DFT results

Crystal  Symmetry  Case  Functional  Remark  Result
SrAg<sub>2</sub>Zn(11-20) slab  R3m  9.1 Å film  rev-vdW-DF2  doubtful: it includes the strain energy of another functional's geometry  surface energy σ 0.79 J/m2
CdHg<sub>4</sub>Se<sub>2</sub>Te<sub>3</sub>(1 0 0) slab  I-4m2  4.5 Å film  HSE  -  VBM depth below vacuum 5.64 eV
Sn<sub>3</sub>Se<sub>4</sub>  -  Bi on the Sn site (site 1 of 2) in a sheet, 1 in 12  r²SCAN  doubtful: the cells may differ in a second way, such as a distortion that only some of them made, so their differences needn't come from the stated change  density of electronic states g(E) within roughly 0.4 eV on either side of the Fermi level 0.399 states/eV per atom
SrPbSe<sub>2</sub>(1 1 0) slab  P4/mmm  15.4 Å film  HISS+SOC  -  electron affinity χ 3.94 eV
AgCu2  Cm  Fe substituting for Cu (site 3 of 6), 1 in 24  vdW-DF2  doubtful: it includes the strain energy of another functional's geometry  ΔE<sub>sub</sub> 0.67 eV
Ba<sub>2</sub>LaTaO<sub>6</sub>  R-3  Pb on the Ta site, 1 in 4  MS-PBEl  -  net spin magnetic moment per cell 0.999 μ_B; highest spin moment of any atom 0.133 μ_B
Ga<sub>2</sub>AlN<sub>2</sub>P  P6<sub>3</sub>mc  Si on the P site, 1 in 6  HISS  -  density of electronic states g(E) within roughly 0.4 eV on either side of the Fermi level 0.043 states/eV per atom
CsAuC2  P4/mmm  (110) surface, 16.7 Å film  optB88-vdW  doubtful: it includes the strain energy of another functional's geometry  surface energy σ 0.23 J/m2
Fe<sub>4</sub>CoGa<sub>2</sub>(0001) slab  R-3m  5.8 Å film  DFT-LDA  -  density of electronic states g(E) within roughly 0.2 eV on either side of the Fermi level 1.070 states/eV per atom; spin polarisation near the Fermi level -66.78 %; highest spin moment of any atom 2.479 μ_B
Fe3C-type Pt<sub>3</sub>Si  -  -  HSE12  -  density of electronic states g(E) within roughly 0.4 eV on either side of the Fermi level 0.182 states/eV per atom
CaScSe<sub>2</sub>  R-3m  -  r²SCAN  -  volume 22.8 Å3/atom
Cu<sub>2</sub>In<sub>2</sub>SiGeSe<sub>8</sub>  C2  -  r²SCAN  -  electron effective mass 0.18 m0